| Compound | Symmetry | System | Theory | Remark | Result |
|---|---|---|---|---|---|
| GaAs | - | nitrogen atom occupying an arsenic lattice site adjacent to interstitial hydrogen, total magnetic moment 1 μB for q = 0 and 0 μB for q = -1, metastable configuration at q = 0 | r2SCAN | one vibration describes it poorly; such values missed their lab check | accepting-mode phonon energy ħΩ for charge state 0, along the 0/-1 configuration coordinate 15 meV; Huang–Rhys factor on the q = -1 potential energy surface, starting from the q = 0 structure 34; accepting-mode phonon energy ħΩ for charge state -1, along the 0/-1 configuration coordinate 20 meV |
| AlN | - | magnesium atom occupying an aluminum lattice site adjacent to interstitial hydrogen, M_tot = 1 μ_B at q = +1, M_tot = 0 μ_B at q = 0 | DD-r2SCAN | such values missed their lab check | accepting-mode phonon energy ħΩ for charge state +1, along the +1/0 configuration coordinate 52 meV; reorganisation energy λ for q = 0, starting at the q = +1 equilibrium geometry 0.94 eV; Huang–Rhys factor on the q = 0 potential energy surface, starting from the q = +1 structure 13; accepting-mode phonon energy ħΩ for charge state 0, along the +1/0 configuration coordinate 64 meV; spectral width of the emission at T = 0 K (e⁻ capture, initial q = +1) 0.62 eV |
| bixbyite In₂O₃ | Ia3̄, #206 | sodium atom occupying an indium lattice site, In site, CN = 6 (O), d_avg = 2.18 Å, M = 1 μB (q = -1), 0 μB (q = -2) | r2SCAN | one charge is never the lowest (negative U); such values missed their lab check | accepting-mode phonon energy ħΩ for charge state -1, along the -1/-2 configuration coordinate 24 meV; reorganisation energy λ for q = -2, starting at the q = -1 equilibrium geometry 0.33 eV; Huang–Rhys factor on the q = -2 potential energy surface, starting from the q = -1 structure 6.6; accepting-mode phonon energy ħΩ for charge state -2, along the -1/-2 configuration coordinate 31 meV; spectral width of the emission at T = 0 K (e⁻ capture, initial q = -1) 0.33 eV |
| MgO | - | interstitial oxygen, M_tot = 1 μ_B at q = +1, M_tot = 0 μ_B at q = 0 | HSE06 | such values missed their lab check | accepting-mode phonon energy ħΩ for charge state +1, along the +1/0 configuration coordinate 47 meV; reorganisation energy λ for q = 0, starting at the q = +1 equilibrium geometry 1.44 eV; Huang–Rhys factor on the q = 0 potential energy surface, starting from the q = +1 structure 20; accepting-mode phonon energy ħΩ for charge state 0, along the +1/0 configuration coordinate 68 meV; spectral width of the emission at T = 0 K (e⁻ capture, initial q = +1) 0.73 eV |
| β-Si₃N₄ | - | hafnium atom occupying a silicon lattice site adjacent to a magnesium atom occupying a silicon lattice site, M_tot = 0 μ_B at q = 0, M_tot = 1 μ_B at q = -1 | r2SCAN | one vibration describes it poorly; such values missed their lab check | accepting-mode phonon energy ħΩ for charge state 0, along the 0/-1 configuration coordinate 75 meV; Huang–Rhys factor on the q = -1 potential energy surface, starting from the q = 0 structure 100; accepting-mode phonon energy ħΩ for charge state -1, along the 0/-1 configuration coordinate 32 meV; spectral width of the emission at T = 0 K (e⁻ capture, initial q = 0) 0.73 eV |
| ordered Hf₀.₅Zr₀.₅O₂ | Pc, #7 | interstitial oxygen, total magnetic moment 0 μB for q = +2 and 1 μB for q = +1, metastable configuration at q = +1 | HSE06 | one charge is never the lowest (negative U); such values missed their lab check | accepting-mode phonon energy ħΩ for charge state +2, along the +2/+1 configuration coordinate 70 meV; reorganisation energy λ for q = +1, starting at the q = +2 equilibrium geometry 3.70 eV; Huang–Rhys factor on the q = +1 potential energy surface, starting from the q = +2 structure 99; accepting-mode phonon energy ħΩ for charge state +1, along the +2/+1 configuration coordinate 36 meV |
| zinc blende ZnS | F4̄3m, #216 | zinc vacancy, M_tot = 0 μ_B at q = 0, M_tot = 1 μ_B at q = -1 | HSE06 | one charge is never the lowest (negative U); one vibration describes it poorly; such values missed their lab check | accepting-mode phonon energy ħΩ for charge state 0, along the 0/-1 configuration coordinate 43 meV; Huang–Rhys factor on the q = -1 potential energy surface, starting from the q = 0 structure 81; accepting-mode phonon energy ħΩ for charge state -1, along the 0/-1 configuration coordinate 29 meV |
| hexagonal La₂O₃ | P3̄m1, #164 | carbon atom occupying a lanthanum lattice site, M_tot = 1 μ_B at q = +2, M_tot = 0 μ_B at q = +1 | HSE06 | the same atoms are lower as another defect; such values missed their lab check | accepting-mode phonon energy ħΩ for charge state +2, along the +2/+1 configuration coordinate 22 meV; reorganisation energy λ for q = +1, starting at the q = +2 equilibrium geometry 1.52 eV; Huang–Rhys factor on the q = +1 potential energy surface, starting from the q = +2 structure 54; accepting-mode phonon energy ħΩ for charge state +1, along the +2/+1 configuration coordinate 25 meV; spectral width of the emission at T = 0 K (e⁻ capture, initial q = +2) 0.56 eV |